crystal, space group, method, volume [Å³ per atom]
rhombohedral Rb3Er3PaS8, No. 166, r2SCAN+rVV10, 28.3